Q: What does harmonic transition-state theory on r2SCAN+rVV10//rev-vdW-DF2 give for the reaction Ti(CH₃)F₃* → TiF₃* + CH₃* on Al-terminated γ-TiAl(110) (remark: the same calculation in rev-vdW-DF2 missed its lab check on barriers; the slab's lower magnetic state isn't used)?
A: The log10 of the forward rate constant in s⁻¹ (200 °C) is 2.3, the log10 of the forward rate constant in s⁻¹ (300 °C) is 4.3 and the log10 of the forward rate constant in s⁻¹ (400 °C) is 5.7.